Computed values

Calculations on NbV₅(PO₄)₆ in P1 with r²SCAN+U yield a volume of 12.4 Å³ per atom.
Calculations on C₁₁H₁₄CuN₄O₇ in P1̄ with r²SCAN+rVV10 yield a volume of 8.8 Å³ per atom.
Calculations on MgIr4Al3 in P4/mmm with r²SCAN yield a volume of 13.6 Å³ per atom.
With r²SCAN+rVV10, we obtain for Ni₅RhTe₁₂ in C2/m a volume of 23.7 Å³ per atom.
With r²SCAN+rVV10, we obtain for Ag₂CuGeTe₄ in I4̄ a volume of 28.8 Å³ per atom.
With r²SCAN, we obtain for Ni₆RhGe in C2/m a volume of 11.3 Å³ per atom.
With r²SCAN, we obtain for Ba₂ScV₃O₁₁ in P2₁/c a volume of 15.0 Å³ per atom.
Calculations on Ga2Br2Cl in P-1 with r²SCAN+rVV10 yield a volume of 27.8 Å³ per atom.
Calculations on K₂NaInI₆ in R3 with r²SCAN+rVV10 yield a volume of 40.4 Å³ per atom.
With r²SCAN, we obtain for HfRh₂Zn in Fm3̄m a volume of 15.1 Å³ per atom.
With r²SCAN, we obtain for Fe₃ZnSb₁₂ in R3̄ a volume of 25.1 Å³ per atom.
Calculations on Eu₂YbCoC₄ in C2/m with r²SCAN yield a volume of 15.8 Å³ per atom.
With r²SCAN, we obtain for Ta₂MoB₂ in P4/mbm a volume of 12.1 Å³ per atom.
With r²SCAN+rVV10, we obtain for Rb₂PbSb₂ in C2/m a volume of 38.5 Å³ per atom.
Calculations on Ti₂Pd₅Cu in I4/mmm with r²SCAN yield a volume of 14.5 Å³ per atom.
Calculations on Gd₂OsB₆ in Pbam with r²SCAN yield a volume of 10.9 Å³ per atom.